First-principles data

Compound; Symmetry; Functional; Result
Zn₂RhF₈; C2/m, No. 12; r²SCAN; "elastic stiffness C11 127 GPa; elastic stiffness C12 37.5 GPa; elastic stiffness C13 67.5 GPa; elastic stiffness C22 169 GPa; elastic stiffness C23 36.3 GPa; elastic stiffness C33 118 GPa"
Mg₂CoIr₅B₂; P4/mbm, No. 127; r²SCAN; DOS at the Fermi level 0.35 per eV per atom
ScPt₇Si₂; I4/mmm, No. 139; r²SCAN; "elastic stiffness C11 319 GPa; elastic stiffness C12 200 GPa; elastic stiffness C13 158 GPa; elastic stiffness C33 337 GPa; elastic stiffness C44 67.3 GPa; elastic stiffness C66 140 GPa"
SrY2Ge2; P4/mbm; r²SCAN; DOS at the Fermi level 0.34 per eV per atom